DFT results

Q: What does PBEsol+D3(BJ)-ATM give for the (010) KNa$_2$P surface in Pmmn (9.6 Å thick film)?
A: The theoretical minimum direct energy gap is 0.510 eV.

Q: What does HSE06 give for Sc$_4$SbBi$_3$ in P2/c?
A: The E$_f$ is -0.9 eV atom⁻¹.

Q: What does HSE06 give for the (11-20) InAl$_3$P$_2$Sb$_2$ surface in R3m (10.5 Å thick film)?
A: The VBM depth below vacuum is 5.4 eV.

Q: What does vdW-DF2 give for a neutral S-on-Cu antisite defect (S$_{\mathrm{Cu}}$) in CuSn$_2$S$_4$ in Fd-3m (28-atom supercell, referenced to the pure elements) (remark: doubtful: it includes the strain energy of another functional's geometry)?
A: The ΔE$_f$ is 2.5 eV.